crystal	space group	theory	result
CaAg2AlS4	I-42m	r²SCAN	shear modulus 18.5 GPa; Young's modulus 50.3 GPa; Poisson ratio 0.36; density 4.10 g/cm³; hydrostatic bulk modulus 58.1 GPa; universal anisotropy index 0.75
Ti6O2N	Pnnm, No. 58	r²SCAN	reflectance (450 nm) 48 %; reflectance (550 nm) 51 %; reflectance (633 nm) 51 %; reflectance (650 nm) 52 %